Simulation summary

r2SCAN+rVV10 predicts that one Kr atom in organosilicate glass (SiCOH) with CH3/Si = 1 (Si₂₂C₂₂O₃₃H₆₆ model) (transition-state structure in one cell's limiting constriction, whose centre lies 1.96 Å from the nearest atom of the undistorted network, shortest contact 2.66 Å from guest Kr to host H) (remark: the glass is a bond-switching model) has a rigid-host harmonic ω_max of the guest of 120 cm⁻¹ and a 2nd highest harmonic vibrational wavenumber of the guest in the rigid glass of 80 cm⁻¹.
r2SCAN+rVV10 predicts that one CO2 molecule in amorphous GeS2 (at one cell's bottleneck, centred 2.52 Å from the nearest atom of the undisturbed glass, closest contact O to S 2.88 Å, at the transition state) (remark: a learned potential made the glass; the barrier is only a lower bound for its path) has a 7th highest guest harmonic frequency in the frozen-host approximation of 100 cm⁻¹ and a 8th highest guest harmonic frequency in the frozen-host approximation of 90 cm⁻¹.
r2SCAN+rVV10 gives one Ar atom in GeSe glass (at one cell's bottleneck, in a ring of 7 Ge and 6 Se atoms, centred 2.15 Å from the nearest atom of the undisturbed glass, closest contact Ar to Ge 2.80 Å, at the transition state) (remark: a learned potential made the glass; bonds of the glass change) a rigid-host harmonic ω_max of the guest of 210 cm⁻¹ and a 2nd highest harmonic vibrational wavenumber of the guest in the rigid glass of 190 cm⁻¹.
r2SCAN+rVV10 predicts that one H2 molecule in GeO₂ glass (energetically preferred site in one glass model, centered 2.72 Å from the nearest atom of the unperturbed network, closest approach H–O at 2.52 Å, guest at rest) (remark: a learned potential made the glass) has a rigid-host harmonic ω_max of the guest of 4300 cm⁻¹, a 2nd highest harmonic vibrational wavenumber of the guest in the rigid glass of 510 cm⁻¹, a 3rd highest harmonic frequency from the guest-only partial Hessian of 350 cm⁻¹, a 4th highest guest harmonic frequency in the frozen-host approximation of 190 cm⁻¹, a 5th highest guest harmonic frequency in the frozen-host approximation of 170 cm⁻¹ and a 6th highest guest harmonic frequency in the frozen-host approximation of 130 cm⁻¹.
r2SCAN+rVV10 gives one NH3 molecule in TiSi₂O₆ glass (energetically preferred site in one glass model, centered 2.28 Å from the nearest atom of the unperturbed network, closest approach N–Si at 1.95 Å, guest at rest) (remark: a learned potential made the glass) a rigid-host harmonic ω_max of the guest of 3490 cm⁻¹, a 2nd highest harmonic vibrational wavenumber of the guest in the rigid glass of 3480 cm⁻¹, a 3rd highest harmonic frequency from the guest-only partial Hessian of 3390 cm⁻¹, a 4th highest guest harmonic frequency in the frozen-host approximation of 1610 cm⁻¹, a 5th highest guest harmonic frequency in the frozen-host approximation of 1600 cm⁻¹ and a 6th highest guest harmonic frequency in the frozen-host approximation of 1360 cm⁻¹.
r2SCAN+rVV10 gives one triplet O2 molecule in La₂Si₂O₇ glass (lowest-energy interstitial site of one cell, centre 1.63 Å from the nearest pristine host atom, shortest nonbonded contact O···O 2.64 Å, static configuration) (remark: a learned potential made the glass; bonds of the glass change; the search can miss sites where the gas takes an electron or reacts) a rigid-host harmonic ω_max of the guest of 1510 cm⁻¹, a 2nd highest harmonic vibrational wavenumber of the guest in the rigid glass of 190 cm⁻¹, a 3rd highest harmonic frequency from the guest-only partial Hessian of 180 cm⁻¹, a 4th highest guest harmonic frequency in the frozen-host approximation of 150 cm⁻¹, a 5th highest guest harmonic frequency in the frozen-host approximation of 100 cm⁻¹ and a 6th highest guest harmonic frequency in the frozen-host approximation of 90 cm⁻¹.
r2SCAN+rVV10 predicts that one triplet O2 molecule in ZrO₂ glass (energetically preferred site in one glass model, centered 1.36 Å from the nearest atom of the unperturbed network, closest approach O–Zr at 2.32 Å, guest at rest) (remark: a learned potential made the glass; bonds of the glass change; the search can miss sites where the gas takes an electron or reacts; the gas is partly an ion, which semilocal DFT favours; some of the gas's spin passes to the glass) has a rigid-host harmonic ω_max of the guest of 1190 cm⁻¹, a 2nd highest harmonic vibrational wavenumber of the guest in the rigid glass of 470 cm⁻¹, a 3rd highest harmonic frequency from the guest-only partial Hessian of 320 cm⁻¹, a 4th highest guest harmonic frequency in the frozen-host approximation of 270 cm⁻¹, a 5th highest guest harmonic frequency in the frozen-host approximation of 220 cm⁻¹ and a 6th highest guest harmonic frequency in the frozen-host approximation of 200 cm⁻¹.
r2SCAN+rVV10 predicts that one N2 molecule in Al₃O₃N glass (energetically preferred site in one glass model, centered 2.11 Å from the nearest atom of the unperturbed network, closest approach N–Al at 2.33 Å, guest at rest) (remark: a learned potential made the glass; for the intact gas, which may also react with the glass) has a rigid-host harmonic ω_max of the guest of 2380 cm⁻¹, a 2nd highest harmonic vibrational wavenumber of the guest in the rigid glass of 400 cm⁻¹, a 3rd highest harmonic frequency from the guest-only partial Hessian of 380 cm⁻¹, a 4th highest guest harmonic frequency in the frozen-host approximation of 300 cm⁻¹, a 5th highest guest harmonic frequency in the frozen-host approximation of 220 cm⁻¹ and a 6th highest guest harmonic frequency in the frozen-host approximation of 130 cm⁻¹.
r2SCAN+rVV10 predicts that one NH3 molecule in amorphous SiOₓ with x = 1.75 (modelled as Si40O70) (at one cell's bottleneck, in a ring of 10 Si and 9 O atoms, centred 1.86 Å from the nearest atom of the undisturbed glass, closest contact H to O 2.09 Å, at the transition state) (remark: the glass is a bond-switching model; a lower path may be missing) has a 7th highest guest harmonic frequency in the frozen-host approximation of 700 cm⁻¹, a 8th highest guest harmonic frequency in the frozen-host approximation of 560 cm⁻¹, a 9th highest guest harmonic frequency in the frozen-host approximation of 340 cm⁻¹, a 10th highest guest harmonic frequency in the frozen-host approximation of 260 cm⁻¹ and a 11th highest guest harmonic frequency in the frozen-host approximation of 210 cm⁻¹.
r2SCAN+rVV10 gives one Cl2 molecule in non-crystalline SiO₂ with 1 mol of OH per 6 mol of Si (simulation cell Si₃₆O₇₅H₆) (energetically preferred site in one glass model, centered 3.11 Å from the nearest atom of the unperturbed network, closest approach Cl–O at 2.66 Å, guest at rest) (remark: the glass is a bond-switching model) a rigid-host harmonic ω_max of the guest of 540 cm⁻¹, a 2nd highest harmonic vibrational wavenumber of the guest in the rigid glass of 120 cm⁻¹, a 3rd highest harmonic frequency from the guest-only partial Hessian of 110 cm⁻¹, a 4th highest guest harmonic frequency in the frozen-host approximation of 90 cm⁻¹, a 5th highest guest harmonic frequency in the frozen-host approximation of 70 cm⁻¹ and a 6th highest guest harmonic frequency in the frozen-host approximation of 60 cm⁻¹.
r2SCAN+rVV10 predicts that one CH4 molecule in GeSe₂ glass (energetically preferred site in one glass model, centered 3.27 Å from the nearest atom of the unperturbed network, closest approach H–Se at 2.88 Å, guest at rest) (remark: a learned potential made the glass) has a rigid-host harmonic ω_max of the guest of 3130 cm⁻¹, a 2nd highest harmonic vibrational wavenumber of the guest in the rigid glass of 3120 cm⁻¹, a 3rd highest harmonic frequency from the guest-only partial Hessian of 3110 cm⁻¹, a 4th highest guest harmonic frequency in the frozen-host approximation of 2990 cm⁻¹, a 5th highest guest harmonic frequency in the frozen-host approximation of 1530 cm⁻¹ and a 6th highest guest harmonic frequency in the frozen-host approximation of 1530 cm⁻¹.
r2SCAN+rVV10 predicts that one H2O molecule in borosilicate glass with an atomic ratio B:Si = 4:15 (modeled as Si₃₀B₈O₇₂) (energetically preferred site in one glass model, centered 2.06 Å from the nearest atom of the unperturbed network, closest approach O–B at 1.70 Å, guest at rest) (remark: the glass is a bond-switching model) has a rigid-host harmonic ω_max of the guest of 3610 cm⁻¹, a 2nd highest harmonic vibrational wavenumber of the guest in the rigid glass of 3510 cm⁻¹, a 3rd highest harmonic frequency from the guest-only partial Hessian of 1630 cm⁻¹, a 4th highest guest harmonic frequency in the frozen-host approximation of 880 cm⁻¹, a 5th highest guest harmonic frequency in the frozen-host approximation of 740 cm⁻¹ and a 6th highest guest harmonic frequency in the frozen-host approximation of 450 cm⁻¹.
r2SCAN+rVV10 predicts that one HF molecule in amorphous SiO₂ structure of typical density obtained via bond-switching moves (at one cell's bottleneck, in a ring of 7 Si and 7 O atoms, centred 2.41 Å from the nearest atom of the undisturbed glass, closest contact H to O 1.66 Å, at the transition state) (remark: the glass is a bond-switching model) has a rigid-host harmonic ω_max of the guest of 3590 cm⁻¹, a 2nd highest harmonic vibrational wavenumber of the guest in the rigid glass of 760 cm⁻¹, a 3rd highest harmonic frequency from the guest-only partial Hessian of 620 cm⁻¹, a 4th highest guest harmonic frequency in the frozen-host approximation of 210 cm⁻¹ and a 5th highest guest harmonic frequency in the frozen-host approximation of 170 cm⁻¹.
r2SCAN+rVV10 predicts that one Kr atom in InGaZnO₄ glass (energetically preferred site in one glass model, centered 2.09 Å from the nearest atom of the unperturbed network, closest approach Kr–O at 2.74 Å, guest at rest) (remark: a learned potential made the glass; bonds of the glass change) has a rigid-host harmonic ω_max of the guest of 190 cm⁻¹, a 2nd highest harmonic vibrational wavenumber of the guest in the rigid glass of 130 cm⁻¹ and a 3rd highest harmonic frequency from the guest-only partial Hessian of 100 cm⁻¹.
r2SCAN+rVV10 predicts that one N2 molecule in As₂Se₃ glass (energetically preferred site in one glass model, centered 3.27 Å from the nearest atom of the unperturbed network, closest approach N–Se at 3.38 Å, guest at rest) (remark: a learned potential made the glass) has a rigid-host harmonic ω_max of the guest of 2480 cm⁻¹, a 2nd highest harmonic vibrational wavenumber of the guest in the rigid glass of 120 cm⁻¹, a 3rd highest harmonic frequency from the guest-only partial Hessian of 100 cm⁻¹, a 4th highest guest harmonic frequency in the frozen-host approximation of 60 cm⁻¹ and a 5th highest guest harmonic frequency in the frozen-host approximation of 50 cm⁻¹.
r2SCAN+rVV10 predicts that one Ne atom in Ta₂O₅ glass (at one cell's bottleneck, in a ring of 5 Ta and 5 O atoms, centred 1.79 Å from the nearest atom of the undisturbed glass, closest contact Ne to O 2.19 Å, at the transition state) (remark: a learned potential made the glass) has a rigid-host harmonic ω_max of the guest of 400 cm⁻¹ and a 2nd highest harmonic vibrational wavenumber of the guest in the rigid glass of 300 cm⁻¹.